DFT results

trigonal Hf2CN [P-3m1], Ti atom occupying a Hf lattice site, 1 out of 18 | PBEsol | substitution energy E_sub 0.44 eV
Ga2AlN3 [R3], Si substituting for Ga (site 2 of 2), 1 in 16 | LDA (remark: doubtful: it includes the strain energy of another functional's geometry) | substitution energy E_sub 0.71 eV
trigonal Ga3Al3As5Sb [P3m1], Se atom occupying an As lattice site (site 3 of 5), 1 out of 15 | PET-OMat-S (machine-learned potential) | substitution energy E_sub -0.08 eV
trigonal MnZnS2 [P3m1], Fe atom occupying a Mn lattice site, 1 out of 9 | PET-OMat-S (machine-learned potential) (remark: not the ground state) | substitution energy E_sub 0.91 eV